DFT results

PBEsol+DMFT run on tetragonal FePdPt2 (P4/mmm, #123), [110] axis strained uniaxially by +1.5% finished: largest lasting magnetic moment of any d shell in the paramagnetic regime = 2.937 Bohr magnetons, largest instantaneous d-shell moment m_inst = 3.068 Bohr magnetons
mTASK run on monoclinic LuCuSnS3 (P21/m, #11) finished: electron effective mass m* = 0.45 m0